DFT (PBEsol) gives copper(II) carbodiimide in Cmcm, No. 63 (keeping the NiCN2 lattice) (remark: doubtful: the cells may be in different spin or electronic states, so their differences needn't come from the stated change) a highest zone-centre vibration of the computed cell of 2004 cm⁻¹.
HSE06 hybrid DFT predicts that MgHg2ZnTe4 in Pmm2, No. 25 has a highest zone-centre vibration of the computed cell of 247.7 cm⁻¹.